DFT results

Q: What does DD-r2SCAN give for an Au interstitial (Auᵢ) in monoclinic HfO₂ (total spin moment of 1 μB in the +2 charge state and 0 μB in the +1 charge state) (remark: one charge is never the lowest (negative U); the host also self-traps holes; such values missed their lab check)?
A: The vertical emission energy for radiative capture of a hole by the defect in charge state +1 is 0.74 eV and the vertical optical ionization energy, hole to the valence band, initial charge state +2 is 4.37 eV.

Task: estimate the DD-r2SCAN result for an Ir interstitial (Irᵢ) in wurtzite GaN (P6₃mc, #186) (total spin moment of 0 μB in the +1 charge state and 1 μB in the 0 charge state) (remark: a lower electronic state was found; such values missed their lab check).
Answer: vertical transition energy for radiative electron capture, initial charge state +1 0.42 eV, E_abs for electron photoemission to the conduction band from q = 0 (vertical) 2.60 eV, vertical emission energy for radiative capture of a hole by the defect in charge state 0 1.09 eV and vertical optical ionization energy, hole to the valence band, initial charge state +1 3.27 eV

Q: What does HSE06 give for C on N's site in β-Si3N4 (P63/m) (on the N site with 3 Si neighbours at a mean 1.74 Å, net spin 1 μB at charge 0 and 0 μB at charge -1, in a metastable form at charge 0) (remark: such energies were too low in their lab check)?
A: The vertical transition energy for radiative electron capture, initial charge state 0 is 2.98 eV, the E_abs for electron photoemission to the conduction band from q = -1 (vertical) is 4.57 eV, the vertical emission energy for radiative capture of a hole by the defect in charge state -1 is 1.20 eV and the vertical optical ionization energy, hole to the valence band, initial charge state 0 is 2.79 eV.

Task: estimate the HISS result for N incorporated on the O sublattice (NO) in alpha-quartz SiO₂ (total spin moment of 1 μB in the 0 charge state and 0 μB in the -1 charge state) (remark: such values missed their lab check).
Answer: vertical transition energy for radiative electron capture, initial charge state 0 3.03 eV, E_abs for electron photoemission to the conduction band from q = -1 (vertical) 5.81 eV, vertical emission energy for radiative capture of a hole by the defect in charge state -1 3.16 eV and vertical optical ionization energy, hole to the valence band, initial charge state 0 5.95 eV

Q: What does HSE06 give for Te incorporated on the O sublattice (TeO) in baddeleyite (ZrO₂) (3-coordinate O site, mean O–Zr bond length 2.09 Å, spin-only moments 0 μB (charge +2) and 1 μB (charge +1), charge +1 in a higher-lying local minimum) (remark: it has rearranged away from the named sites; one charge is never the lowest (negative U); the host also self-traps holes; such energies were too low in their lab check)?
A: The vertical emission energy for radiative capture of a hole by the defect in charge state +1 is 1.83 eV and the vertical optical ionization energy, hole to the valence band, initial charge state +2 is 4.88 eV.

Q: What does HISS give for the Zn–B complex (ZnSi–BSi) in diamond cubic Si (total spin moment of 1 μB in the 0 charge state and 0 μB in the -1 charge state) (remark: the spin is unsure; such values missed their lab check)?
A: The vertical transition energy for radiative electron capture, initial charge state 0 is 0.89 eV, the E_abs for electron photoemission to the conduction band from q = -1 (vertical) is 1.22 eV, the vertical emission energy for radiative capture of a hole by the defect in charge state -1 is 0.19 eV and the vertical optical ionization energy, hole to the valence band, initial charge state 0 is 0.53 eV.

Task: estimate the DD-r2SCAN result for Os incorporated on the Al sublattice (OsAl) in sapphire (Al₂O₃) (total magnetic moment 1 μB for q = -4 and 2 μB for q = -5, metastable configuration at q = -4) (remark: one charge is never the lowest (negative U); the same atoms are lower as another defect; an unsure charge correction; such values missed their lab check).
Answer: vertical transition energy for radiative electron capture, initial charge state -4 0.42 eV, E_abs for electron photoemission to the conduction band from q = -5 (vertical) 4.34 eV, vertical emission energy for radiative capture of a hole by the defect in charge state -5 5.81 eV and vertical optical ionization energy, hole to the valence band, initial charge state -4 9.73 eV

Task: estimate the r²SCAN result for Au on Si's site in 4H-SiC (P63mc) (on the hexagonal site of Si, net spin 2 μB at charge +1 and 3 μB at charge 0) (remark: such energies were too low in their lab check).
Answer: vertical transition energy for radiative electron capture, initial charge state +1 2.13 eV, E_abs for electron photoemission to the conduction band from q = 0 (vertical) 2.52 eV, vertical emission energy for radiative capture of a hole by the defect in charge state 0 0.08 eV and vertical optical ionization energy, hole to the valence band, initial charge state +1 0.48 eV